Simulation summary

Crystal  Case  Method  Calculated band gap [eV]  experiment
AlAs (aluminium arsenide)  +1.6% strain along [001], no Poisson relaxation  revPBE  1.55  unstrained AlAs (cubic, F-43m): band gap = 2.16 eV (indirect)